Computed values

A Cl atom (in Cl3Zr; bonded to Zr; accepting an H bond from O; Cl-Zr 2.46 Å) of the adsorbed product of the step O-H* + ZrCl4 → O-ZrCl3* + HCl on hydroxylated (0001) surface of α-Al<sub>2</sub>O<sub>3</sub> with a bridging OH density of 15.3 nm⁻² (surface concentration Γ = 0.73 nm⁻²) was studied in r2SCAN on r2SCAN+rVV10 geometries (remark: the product may have lower forms), where its ground-state q<sub>Bader</sub>(Cl) equals -0.69 e, its Bader charge on core-ionised Cl, counting the hole's positive charge equals 0.05 e and its core-hole-induced increase in the adsorbate's Bader electron count (overestimates CT) equals 0.19.

Within harmonic transition-state theory on rev-vdW-DF2, AlH<sub>3</sub>* → AlH<sub>2</sub>* + H* on W(110) (remark: this method missed its lab check on barriers) is found to have a log10 of the forward rate constant in s⁻¹ at 200 °C of 12.8, a log10 of the forward rate constant in s⁻¹ at 300 °C of 12.8, a log10 of the forward rate constant in s⁻¹ at 400 °C of 12.8, a log10(k<sub>rev</sub>/s⁻¹) at 300 °C, per site at unit coverages of 11.2 and a log10 of the probability of reaction per surface impingement from the gas at 300 °C of 0.0.

Within r2SCAN+rVV10, the reaction Si-O + NH3 → Si-NH2 + H-O of one molecule with one Si-O bond in amorphous SiOCN with 11% H (modelled as Si40O40N18C10H14) (at one 1.62 Å bond picked as typical, with the attacked Si bonded to 3 O and 1 N, and the leaving O to 2 Si at an angle of 120° to the bond) (remark: the glass is a bond-switching model; the attacked bond doesn't fully break) is found to have a ZPE correction to the TS energy (relative to the gas-phase molecule and the empty glass) of 0.04 eV and a ZPVE contribution to the reaction energy ΔE<sub>r</sub> (w.r.t. the gas-phase reactant and guest-free glass) of 0.11 eV.

Al(C<sub>2</sub>H<sub>5</sub>)F on Al/Rh-terminated RhAl(110) was studied in r2SCAN+rVV10//rev-vdW-DF2 (remark: the same calculation in rev-vdW-DF2 missed its lab check), where its formation energy ΔE<sub>f</sub> with respect to solid aluminum and gaseous CH<sub>4</sub>, HF and H<sub>2</sub> equals -1.79 eV.

A Ga atom (bonded to 5 O; to 4 O without the defect; 3.00 Å from the defect) at interstitial H (charge -1; as a hydroxyl; nearest metals Ga at 2.3 Å, Zn at 2.6 Å, In at 2.8 Å, In at 2.8 Å and Zn at 2.9 Å) in low-density amorphous InGaZnO<sub>4</sub> (5.53 g/cm³) was studied in LAK on r2SCAN geometries (remark: such values missed their lab check; a learned potential made the glass; it may ionize in a larger cell; metals trap two of the electrons, and in HSE06 such forms are almost never as stable as charge +1; includes a lasting rearrangement of the glass), where its C_Q(⁷¹Ga) equals -17.7 MHz.

An O atom (bonded to 2 In and 1 Ga at 1.84 to 2.10 Å) in amorphous In-Ga-O with In:Ga = 3:1 (no defects, quench #2) was studied in HSE06 on r2SCAN geometries (remark: such values missed their lab check; a learned potential made the glass), where its ¹⁷O quadrupole coupling constant (C_Q) equals 5.54 MHz.

Within harmonic transition-state theory on rev-vdW-DF2, Mo(PF<sub>3</sub>)<sub>3</sub>* → Mo(PF<sub>3</sub>)<sub>2</sub>* + PF<sub>3</sub>* on Si-terminated tetragonal MoSi<sub>2</sub>(112) (remark: this method missed its lab check on barriers) is found to have a log10 of the forward rate constant in s⁻¹ at 200 °C of 4.8, a log10 of the forward rate constant in s⁻¹ at 300 °C of 6.4, a log10 of the forward rate constant in s⁻¹ at 400 °C of 7.5 and a log10(k<sub>rev</sub>/s⁻¹) at 300 °C, per site at unit coverages of 7.8.

An O atom (bonded to H and O, and to Si of the surface; donating an H bond to O) of intact adsorbed H2O2 on dried amorphous SiO<sub>2</sub> surface with strained, exposed Si and a free OH density of 1.4 nm⁻² (surface concentration Γ = 0.69 nm⁻²) was studied in r2SCAN on r2SCAN+rVV10 geometries (remark: one small patch, and a learned potential made the glass; the surface is metastable, as it has a lower form), where its ground-state q<sub>Bader</sub>(O) equals -0.89 e.